ZrAuZn2 in Cmcm, No. 63 | r2SCAN | stiffness matrix element C11 153 GPa | stiffness matrix element C12 96.5 GPa | stiffness matrix element C13 107 GPa | stiffness matrix element C22 191 GPa | stiffness matrix element C23 84.4 GPa | stiffness matrix element C33 225 GPa
NaAg3Br4 in I-42m, No. 121 | r2SCAN+rVV10 | nearest-neighbour Ag–Br distance 2.68 angstrom | nearest-neighbour Na–Br distance 2.79 angstrom
SnBiSb2 in R-3m, No. 166 | r2SCAN+rVV10 | Sn 5s PDOS at E_F (states/eV/Sn atom) 0.16 | Sn 5p PDOS at E_F (states/eV/Sn atom) 0.24 | Bi 6s PDOS at E_F (states/eV/Bi atom) 0.063 | Bi 6p PDOS at E_F (states/eV/Bi atom) 0.34 | Sb 5s PDOS at E_F (states/eV/Sb atom) 0.035 | Sb 5p PDOS at E_F (states/eV/Sb atom) 0.54
Cs2MgTiS4 in Fddd | r2SCAN + spin-orbit coupling | r2SCAN-calculated gap including spin-orbit effects 2.51 eV
Mg2RhPt3Si4 in P-4m2 | r2SCAN | bare plasma frequency ω_pl 4.63 eV | Fermi-surface rms average of v_F 6.43 ×10⁵ m/s | figure of merit ρ_0λ 15.5 ×10⁻¹⁶ Ω m² | lowest plasma frequency ω_p 3.25 eV | Drude plasma energy (maximum over directions) 5.18 eV | product of bulk resistivity and mean free path (ρ_0λ) along the optimal axis 12.2 ×10⁻¹⁶ Ω m²
MgRhIrSi in F-43m, No. 216 | r2SCAN | λ_dip (reflectance) 500 nm | reflectance at the dip minimum 45 %
Ba2InAlO5 in Imma, No. 74 | r2SCAN | nearest-neighbour Al–O distance 1.75 angstrom | nearest-neighbour In–O distance 2.13 angstrom | nearest-neighbour Ba–O distance 2.66 angstrom
YAgTeSe in Cmm2 | r2SCAN+rVV10 | Pugh ratio (K/G) 2.15 | longitudinal speed of sound 3.71 km s⁻¹ | shear-wave speed c_s 1.99 km s⁻¹ | average sound velocity 2.22 km s⁻¹ | Debye characteristic temperature 222 K | lower limit of lattice thermal conductivity 0.48 W m-1 K-1
SmMnSi2 in Cmcm, No. 63 | r2SCAN | stiffness matrix element C44 80.6 GPa | stiffness matrix element C55 78.9 GPa | stiffness matrix element C66 85.1 GPa
VSb3(PO4)6 in R3, No. 146 | r2SCAN+U | ⟨V_Bader⟩(V) 7.8 Å^3 | ⟨V_Bader⟩(Sb) 8.4 Å^3 | ⟨V_Bader⟩(P) 2.7 Å^3 | ⟨V_Bader⟩(O) 15.8 Å^3
Tl2Ni(H2P2O7)2·2H2O in P-1, No. 2 | HSE06 | max abs(m) in Ni atomic spheres 1.75 μB
P (phosphorus) in C2/m, No. 12 | r2SCAN + spin-orbit coupling | valence-band spin splitting 0.00 meV | spin-splitting parameter α of the valence band 0.00 eV Å | conduction band spin-splitting energy 0.00 meV | conduction-band spin-splitting coefficient α 0.00 eV Å